Computed values

At the PBEsol at r2SCAN's lattice level, the B_Si–Pt_Si center in Si (defect charge 0, Cs symmetry, near-C3v geometry) shows a mean distance from B to 3 Si neighbours (for the defect's B, 64-site cell, one k-point) of 2.075 Å.